With transition-state theory on rev-vdW-DF2//r2SCAN+rVV10, we obtain for the reaction O-H* + InCp → O-In* + CpH (InCp = (cyclopentadienyl)indium) at a full inhibitor layer of (dimethylamino)trimethylsilane (bound by SiMe3(NMe2) + H* → SiC3H9* + C2H7N; 2.5 per nm²), less one molecule per cell, on amorphous HfO2 surface with an OH density of 6.7 nm⁻² (surface cell area 1.19 nm², p = 10 Pa) (remark: not checked against measurements; one patch of a glass that a learned potential made; with estimated vibrations) a log10 of the net rate per site in s⁻¹, ignoring competing reactions (150 °C) of -0.4, a log10 of the net rate per site in s⁻¹, ignoring competing reactions (250 °C) of -0.2 and a log10 of the net rate per site in s⁻¹, ignoring competing reactions (350 °C) of -0.1. With transition-state theory on r2SCAN+rVV10, we obtain for the reaction Ru(tmm)(CO)3 → C7H5O3Ru* + H* (by C-H scission, on the surface's metal atoms; Ru(tmm)(CO)3 = tricarbonyl(trimethylenemethane)ruthenium) on half-monolayer Cl adsorbed in the fourfold hollows of Cu(100) (c(2×2) overlayer) (surface cell area 1.01 nm², p = 10 Pa) (remark: this method missed its lab check on sticking probabilities; a higher saddle may lie on the way; assumes that the H is carried off; with estimated vibrations) a log10 of the net rate per site in s⁻¹, ignoring competing reactions (150 °C) of -28.1, a log10 of the net rate per site in s⁻¹, ignoring competing reactions (250 °C) of -22.9, a log10 of the net rate per site in s⁻¹, ignoring competing reactions (350 °C) of -19.3 and a log10 of the net rate per site in s⁻¹, ignoring competing reactions (450 °C) of -16.7.